Simulation summary

Sc3Ni2Zn in P4/mmm by r2SCAN (remark: without LO-TO splitting) => highest zone-center phonon 268 cm⁻¹
PbCd3Se2Te2 in Cm by PET-OMat-S (machine-learned potential) (remark: without LO-TO splitting) => highest zone-center phonon 132 cm⁻¹
CoSnSb in F-43m by PBEsol (remark: without LO-TO splitting) => highest zone-center phonon 173 cm⁻¹
BaNiSn3 in I4mm, (001)-plane biaxial strain: +2%, cell clamped out of plane by HSE06 (remark: without LO-TO splitting) => highest zone-center phonon 173 cm⁻¹
Ta2NbSi2C5 in P3m1 by PBEsol (remark: without LO-TO splitting) => highest zone-center phonon 771 cm⁻¹
CaGa2Se2Te2 in Cccm by PBEsol (remark: without LO-TO splitting) => highest zone-center phonon 261 cm⁻¹
ZnBiI in Cmcm, +1.6% [001] uniaxial strain by BEEF-vdW (remark: without LO-TO splitting) => highest zone-center phonon 174 cm⁻¹
ZrAuAl in P63/mmc, -3% [11-20] uniaxial strain by PET-OMAD-S (machine-learned potential) (remark: without LO-TO splitting) => highest zone-center phonon 350 cm⁻¹
Tl6MoO12 in R-3 by r2SCAN (remark: without LO-TO splitting) => highest zone-center phonon 761 cm⁻¹
BaMgBiF in P4/nmm by r2SCAN (remark: without LO-TO splitting) => highest zone-center phonon 271 cm⁻¹
SrCaO2 in R-3m by r2SCAN (remark: without LO-TO splitting) => highest zone-center phonon 457 cm⁻¹
Sc4PAs3 in Cmmm, -3% uniaxial strain along [010] by PBEsol (remark: without LO-TO splitting) => highest zone-center phonon 348 cm⁻¹
SrGa2Bi in P4/mmm by PBEsol (remark: without LO-TO splitting) => highest zone-center phonon 152 cm⁻¹
Ag2LaAs2 in P-3m1 by PBEsol (remark: without LO-TO splitting) => highest zone-center phonon 178 cm⁻¹
Bi2S2Se in R-3m, +0.8% [1-100] uniaxial strain by rVV10 (remark: without LO-TO splitting) => highest zone-center phonon 240 cm⁻¹
SrB2PtO6 in R-3, at 2 gigapascals by r2SCAN (remark: without LO-TO splitting) => highest zone-center phonon 1288 cm⁻¹